First-principles data

Ga (010)/single-layer ZrSe3 junction; r2SCAN+rVV10 (remark: the sheet didn't stay whole); work of adhesion W_adh for rigid separation: 1.25 J/m^2; interfacial spacing: 2.56 Å; WF of the contact: 4.87 eV; vacuum-level shift ΔE_vac upon sheet adsorption: 0.0906 eV
Tl (0001)/single-layer α-In2Se3 (tetrahedral In down) junction; r2SCAN+rVV10; work of adhesion W_adh for rigid separation: 0.377 J/m^2; interfacial spacing: 3.19 Å; WF of the contact: 3.60 eV; vacuum-level shift ΔE_vac upon sheet adsorption: 1.78 eV
HfSiS/single-layer MoS2 junction; r2SCAN+rVV10; work of adhesion W_adh for rigid separation: 0.298 J/m^2; interfacial spacing: 3.30 Å; WF of the contact: 4.79 eV; vacuum-level shift ΔE_vac upon sheet adsorption: 0.126 eV
ZrSiTe/single-layer PtTe2 junction; r2SCAN+rVV10; work of adhesion W_adh for rigid separation: 0.289 J/m^2; interfacial spacing: 3.57 Å; WF of the contact: 4.91 eV; vacuum-level shift ΔE_vac upon sheet adsorption: -0.0470 eV
monolayer α-In2Se3 (octahedral In down) on Ti2CCl2; r2SCAN+rVV10; work of adhesion W_adh for rigid separation: 0.244 J/m^2; interfacial spacing: 3.43 Å; WF of the contact: 4.64 eV; vacuum-level shift ΔE_vac upon sheet adsorption: -0.676 eV
Pb (111)/single-layer TiS3 junction; r2SCAN+rVV10; work of adhesion W_adh for rigid separation: 0.500 J/m^2; interfacial spacing: 3.23 Å; WF of the contact: 3.81 eV; vacuum-level shift ΔE_vac upon sheet adsorption: 1.13 eV
monolayer InSe on Ca2N; r2SCAN+rVV10 (remark: the sheet didn't stay whole); work of adhesion W_adh for rigid separation: 2.52 J/m^2; interfacial spacing: 2.41 Å; WF of the contact: 3.59 eV; vacuum-level shift ΔE_vac upon sheet adsorption: 0.954 eV
TiS2/single-layer GeSe junction; r2SCAN+rVV10; work of adhesion W_adh for rigid separation: 0.380 J/m^2; interfacial spacing: 3.09 Å; WF of the contact: 5.90 eV; vacuum-level shift ΔE_vac upon sheet adsorption: -0.761 eV
In (101)/single-layer PdSe2 junction; r2SCAN+rVV10; work of adhesion W_adh for rigid separation: 0.635 J/m^2; interfacial spacing: 2.68 Å; WF of the contact: 3.94 eV; vacuum-level shift ΔE_vac upon sheet adsorption: 0.519 eV
monolayer MoSe2 on TiN(110); r2SCAN+rVV10; work of adhesion W_adh for rigid separation: 1.25 J/m^2; interfacial spacing: 2.48 Å; WF of the contact: 3.07 eV; vacuum-level shift ΔE_vac upon sheet adsorption: 1.17 eV
monolayer Sb2Te3 on Ta2Se; r2SCAN+rVV10; work of adhesion W_adh for rigid separation: 0.332 J/m^2; interfacial spacing: 3.35 Å; WF of the contact: 3.75 eV; vacuum-level shift ΔE_vac upon sheet adsorption: 0.444 eV
TiN (100)/single-layer GeS junction; r2SCAN+rVV10; work of adhesion W_adh for rigid separation: 0.702 J/m^2; interfacial spacing: 2.87 Å; WF of the contact: 2.81 eV; vacuum-level shift ΔE_vac upon sheet adsorption: 0.780 eV
Mo (111)/single-layer WSSe (S side down) junction; r2SCAN+rVV10 (remark: the sheet didn't stay whole); work of adhesion W_adh for rigid separation: 2.02 J/m^2; interfacial spacing: 1.83 Å; WF of the contact: 4.03 eV; vacuum-level shift ΔE_vac upon sheet adsorption: 0.0450 eV
In (001)/single-layer MoTe2 junction; r2SCAN+rVV10; work of adhesion W_adh for rigid separation: 0.424 J/m^2; interfacial spacing: 3.37 Å; WF of the contact: 4.03 eV; vacuum-level shift ΔE_vac upon sheet adsorption: 0.142 eV
NiSi2 (111)/single-layer MoSe2 junction; r2SCAN+rVV10; work of adhesion W_adh for rigid separation: 0.379 J/m^2; interfacial spacing: 3.10 Å; WF of the contact: 4.66 eV; vacuum-level shift ΔE_vac upon sheet adsorption: -0.133 eV
Cd (0001)/single-layer Bi2Se3 junction; r2SCAN+rVV10; work of adhesion W_adh for rigid separation: 0.475 J/m^2; interfacial spacing: 3.03 Å; WF of the contact: 4.04 eV; vacuum-level shift ΔE_vac upon sheet adsorption: 0.541 eV